Q: What does HSE06 give for the (010) surface of NH4CoPO4·H2O (space group Pmn21) (ending in 2 H over N, 2 H and O, from the bulk band edges)?
A: The CBM depth below vacuum is -0.70 eV.

Q: What does r²SCAN with HSE06 band edges give for F on the O site in monoclinic calcium peroxide (space group C2/c) (chemical potentials set by the host's decomposition products)?
A: The defect formation energy ΔHD,q (q = +1, EF = EV) is 0.37 eV, the defect formation energy ΔHD,q (q = 0, EF = EV) is 1.46 eV and the defect formation energy ΔHD,q (q = -1, EF = EV) is 3.30 eV.